Simulation summary

PET-MAD-S 1.6 (machine-learned potential) run on Al3NPSb (space group P3m1) finished: formation energy = -0.37 eV/atom
r2SCAN+rVV10 run on Pb2Ge2SeTe3 (space group R-3m) finished: formation energy = -0.25 eV/atom